Calculations on gaseous Mo(iPrCp)2 (name: bis(isopropylcyclopentadienyl)molybdenum) with r2SCAN-D4//ωB97X-D3(BJ) (remark: the singlet is spin-contaminated, so the true gap is probably about twice this) yield a singlet–triplet electronic energy gap (E_S − E_T) of 0.28 eV.
Calculations on gaseous PtO (name: platinum monoxide) with B2GP-PLYP-D3(BJ)//ωB97X-D3(BJ) (remark: the singlet is spin-contaminated, so the true gap is probably about twice this) yield a singlet–triplet electronic energy gap (E_S − E_T) of 0.29 eV.
With ωB97M-V//ωB97X-D3(BJ), we obtain for gaseous Ru(Me-amd)⁺ (triplet, cation of: (N,N'-dimethylacetamidinato)ruthenium) (remark: the singlet is spin-contaminated, so the true gap is probably about twice this) a singlet–triplet electronic energy gap (E_S − E_T) of 0.29 eV.
Calculations on gaseous IrCp(NCMe) (name: (acetonitrile)(cyclopentadienyl)iridium) with B2GP-PLYP-D3(BJ)//ωB97X-D3(BJ) (remark: the singlet is spin-contaminated, so the true gap is probably about twice this) yield a singlet–triplet electronic energy gap (E_S − E_T) of 0.20 eV.
With PBE0-D3(BJ)//ωB97X-D3(BJ), we obtain for gaseous PdS (name: palladium monosulfide) (remark: the singlet is spin-contaminated, so the true gap is probably about twice this) a singlet–triplet electronic energy gap (E_S − E_T) of 0.39 eV.
With PBE0-D3(BJ)//ωB97X-D3(BJ), we obtain for gaseous MoCpMe2⁻ (triplet, anion of: (cyclopentadienyl)dimethylmolybdenum) (remark: the singlet is spin-contaminated, so the true gap may differ much; a ground state's spin is unsure) a singlet–triplet electronic energy gap (E_S − E_T) of 0.18 eV.
Calculations on gaseous WCl4(OH)⁻ (triplet, anion of: tetrachloro(hydroxo)tungsten) with PBE0-D3(BJ)//ωB97X-D3(BJ) (remark: the singlet is spin-contaminated, so the true gap is probably about twice this) yield a singlet–triplet electronic energy gap (E_S − E_T) of 0.35 eV.
Calculations on gaseous V(SH)3 (name: tris(sulfanyl)vanadium) with B2GP-PLYP-D3(BJ)//ωB97X-D3(BJ) (remark: the singlet is spin-contaminated, so the true gap is probably about twice this) yield a singlet–triplet electronic energy gap (E_S − E_T) of 0.44 eV.